First-principles data

With HSE06, we obtain for trigonal Mg2Hf4CN [P-3m1] a calculated Eg of 0.0 eV.